Within PET-OMAD-S (machine-learned potential), ZrSi2O6 in C222 (-4.5% biaxial strain in the (100) plane) is found to have a strain energy of 26.50 meV atom⁻¹ and an average in-plane stress (σxx + σyy)/2 (tensile > 0) of -5.399 GPa.
PbBe2Ge2 in P4/nmm (under uniaxial strain of +1.5% in the [100] direction) was studied in PBEsol, where its strain energy equals 0.979 meV atom⁻¹ and its uniaxial stress σ (positive in tension) equals 0.803 GPa.
Within PBE, CaMg2Sb2 in P-3m1 (-1% uniaxial strain along [11-20]) is found to have a strain energy of 0.603 meV atom⁻¹ and a uniaxial stress σ (positive in tension) of -0.659 GPa.
Within PBE+D3(BJ), ZrI4 in P2/c (under uniaxial strain of +2.4% in the [100] direction) is found to have a strain energy of 0.889 meV atom⁻¹ and a uniaxial stress σ (positive in tension) of 0.322 GPa.
fluorite-type AuIn2 ((001)-plane biaxial strain: +1%, cell clamped out of plane) was studied in MACE-MPA-0 (machine-learned potential), where its strain energy equals 1.737 meV atom⁻¹ and its average in-plane stress (σxx + σyy)/2 (tensile > 0) equals 1.089 GPa.
Within PET-OMAD-S (machine-learned potential), cubic AlN in F-43m (biaxially strained by +1% in the (111) plane) is found to have a strain energy of 3.064 meV atom⁻¹ and an average in-plane stress (σxx + σyy)/2 (tensile > 0) of 4.533 GPa.
LaYSc2O6 in I-42m (biaxially strained by +1% in the (110) plane) was studied in PBEsol, where its strain energy equals 2.603 meV atom⁻¹ and its average in-plane stress (σxx + σyy)/2 (tensile > 0) equals 3.514 GPa.
A sheet of As2Se3 (+2.4% biaxial strain in its plane) was studied in r2SCAN (remark: doubtful: it relaxed to a cell whose proportions differ from the given one's by over 8%), where its strain energy equals 5.510 meV atom⁻¹ and its mean in-plane 2D stress (positive = tensile) equals 0.664 N/m.
Within SCAN, hexagonal GaN ((11-20)-plane biaxial strain: +3%, cell clamped out of plane) is found to have a strain energy of 28.31 meV atom⁻¹ and an average in-plane stress (σxx + σyy)/2 (tensile > 0) of 12.35 GPa.
Within PBEsol, Ge4ScBi3Te10 in Pm (biaxially strained by -0.75% in the (001) plane) (remark: doubtful) is found to have a strain energy of 1.305 meV atom⁻¹.
CuPt-ordered Ga2PAs (under uniaxial strain of +1% in the [11-20] direction) was studied in MACE-MPA-0+D3(BJ) (machine-learned potential), where its strain energy equals 0.716 meV atom⁻¹ and its uniaxial stress σ (positive in tension) equals 1.062 GPa.
TaGaP in P-62m (under uniaxial strain of +1% in the [0001] direction) was studied in MACE-MPA-0 (machine-learned potential), where its strain energy equals 0.853 meV atom⁻¹ and its uniaxial stress σ (positive in tension) equals 1.714 GPa.
Within rVV10, WMoTe4 in P-6m2 (+1.6% uniaxial strain along [1-100], other dimensions held) is found to have a strain energy of 2.347 meV atom⁻¹ and a uniaxial stress σ (positive in tension) of 1.756 GPa.
Zr2Fe2AsI in R3m (+2.4% shear deformation between [1-100] and [0001]) was studied in PBE, where its strain energy equals 2.552 meV atom⁻¹ and its shear stress σs equals 1.911 GPa.
Ti4Si3Ge in Fmmm (+2.4% [001] uniaxial strain, lateral dimensions fixed) was studied in MACE-MPA-0 (machine-learned potential), where its strain energy equals 2.707 meV atom⁻¹ and its uniaxial stress σ (positive in tension) equals 2.374 GPa.
Within PET-OMAD-S (machine-learned potential), Zn2BiNbN4 in Pm ((010)-plane biaxial strain: +1.5%, cell clamped out of plane) is found to have a strain energy of 5.190 meV atom⁻¹ and an average in-plane stress (σxx + σyy)/2 (tensile > 0) of 4.102 GPa.
HfTi3O8 in Cmmm (+1% biaxial strain in the (001) plane, other dimensions held) was studied in SevenNet-l3i5 (machine-learned potential), where its strain energy equals 2.962 meV atom⁻¹ and its average in-plane stress (σxx + σyy)/2 (tensile > 0) equals 4.123 GPa.
Within PBE+D3(BJ), In5GaTe2Se4 in P3m1 (under uniaxial strain of +1% in the [11-20] direction) is found to have a strain energy of 0.457 meV atom⁻¹ and a uniaxial stress σ (positive in tension) of 0.496 GPa.
Within GFN1-xTB (tight binding), In5AlN6 in P-4m2 (biaxially strained by +2.25% in the (001) plane) is found to have a strain energy of 5.339 meV atom⁻¹ and an average in-plane stress (σxx + σyy)/2 (tensile > 0) of 2.297 GPa.
GeSi2O6 in C2 (biaxially strained by +1.5% in the (100) plane) was studied in SevenNet-0+D3(BJ) (machine-learned potential), where its strain energy equals 1.580 meV atom⁻¹ and its average in-plane stress (σxx + σyy)/2 (tensile > 0) equals 1.309 GPa.
Ba3SrNb2O9 in P63/mmc (under uniaxial strain of +0.75% in the [1-100] direction) was studied in PET-OMat-S (machine-learned potential), where its strain energy equals 0.358 meV atom⁻¹ and its uniaxial stress σ (positive in tension) equals 0.867 GPa.
Within LDA, GeSi3 in Fmm2 (+2% biaxial strain in the (100) plane, other dimensions held) is found to have a strain energy of 10.05 meV atom⁻¹ and an average in-plane stress (σxx + σyy)/2 (tensile > 0) of 3.650 GPa.
Within Stillinger-Weber (force field), CdZn2Se3 in P3m1 (+1.5% uniaxial strain along [11-20]) is found to have a strain energy of 1.544 meV atom⁻¹ and a uniaxial stress σ (positive in tension) of 1.350 GPa.
rock-salt NaF in Fm-3m (+1.5% biaxial strain in the (111) plane) was studied in PBE, where its strain energy equals 1.242 meV atom⁻¹ and its average in-plane stress (σxx + σyy)/2 (tensile > 0) equals 1.281 GPa.